## a free-standing (101) film of 8 cation layers cut from monoclinic (P21/c) HfO2, with 2 H2O taken up on each face per 41 Å² cell
PBEsol on r²SCAN+rVV10 geometries results
remark: not checked against measurements
energy relative to the bulk monoclinic (P21/c) phase and free H2O at 0 K: 96.6 meV per cation

## free-standing (100) slab of tetragonal (P42/nmc) Hf0.5Zr0.5O2 with 8 cation layers, indices based on a 3.6 × 3.6 × 5.2 Å unit cell, layered Hf/Zr ordering, 3 adsorbed H2O per face, 37 Å² surface cell
r²SCAN on r²SCAN+rVV10 geometries results
remark: not checked against measurements; it may have no barrier to the lower form; only metastable
energy relative to the bulk monoclinic (P21/c) phase and free H2O at 0 K: 43.3 meV per cation

## free-standing (101) slab of tetragonal (P42/nmc) ZrO2 with 5 cation layers, H2O adsorbed on both surfaces at 6 per 45 Å² each, indexed to lattice parameters 3.6, 3.6 and 5.2 Å
r²SCAN on r²SCAN+rVV10 geometries results
remark: not checked against measurements
energy relative to the bulk monoclinic (P21/c) phase and free H2O at 0 K: -152.4 meV per cation
energy of the crystal that it was cut from relative to the bulk monoclinic (P21/c) phase: 79.8 meV per cation